Y6Se5S (space group C2/m) was studied in DFT (r2SCAN), where its mean atomic volume equals 23.6 Å3/atom.
perovskite CeVO3 (space group Pnma) was studied in DFT (r2SCAN), where its mass density equals 6.68 g cm⁻³, its decomposition energy (negative if stable) equals -60 meV/atom and its atomisation energy per atom equals 6.68 eV per atom. In experiments on it, the density is 6.69 g/cm³ (perovskite, from unit-cell volume).
Eu3Bi2S4F4 (space group I4/mmm) was studied in r2SCAN+rVV10, where its mass density equals 6.83 g cm⁻³, its decomposition energy (negative if stable) equals 16 meV/atom, its atomisation energy per atom equals 4.70 eV per atom and its electronic DOS g(E_F) equals 1.09 per eV per atom.
Within HSEsol, tetragonal RbAg7Mg16Al8Te32 (space group I-42m) is found to have a calculated E_gap with SO coupling of 2.35 eV, a mass density of 4.48 g cm⁻³ and a decomposition energy (negative if stable) of 25 meV/atom.